crystal & system & functional & remark & result \\
\hline
the reaction NH3* → NH2* + H* on Ru(10-15) precovered with 1.2 chd per nm² & 1.69 nm² cell, chd: 1,3-cyclohexadiene & optB88-vdW//rev-vdW-DF2 & the same calculation in rev-vdW-DF2 missed its lab check on clean surfaces' barriers & activation energy from the adsorbed reactant 1.02 eV; reverse activation barrier from the separately adsorbed products 1.63 eV \\
decomposition of surface-bound MoOCl3 to surface-bound MoCl3 and O on Mo(110) with 23.2 coadsorbed B atoms per nm² & slab area 1.12 × 10⁻¹⁴ cm² per cell & RPBE//rev-vdW-DF2 & the barrier may be too high, as the path starts above the reactants' lowest state & activation energy from the adsorbed reactant 0.88 eV; Ea,app (from the gas-phase reactant) -0.71 eV; ΔΔE_TS (covered − clean, each vs. gas phase) 2.01 eV \\
surface reaction BH2N(C(CH3)(NCH3))(CH3)(ads) → Me-amd(ads) + BH2(ads) on Cu(111) & Me-amd: N,N'-dimethylacetamidinate & rev-vdW-DF2 & this method missed its lab check; a lower, chelated state may have been missed & activation energy from the adsorbed reactant 1.13 eV \\
reaction Si3H8* → SiH3SiH2* + SiH3* on Si-terminated C54-TiSi2(111) precovered with 3.9 (Cp) per nm² & slab area 1.82 × 10⁻¹⁴ cm² per cell & optB88-vdW//rev-vdW-DF2 & the same calculation in rev-vdW-DF2 missed its lab check on clean surfaces' barriers; it may split as it lands; the layer has a lower arrangement that the search missed; the saddle has no imaginary mode on a rigid slab; the layer rearranges into a higher form than its reference, and a lower one may exist; DFT didn't follow the whole path & activation energy from the adsorbed reactant 2.43 eV \\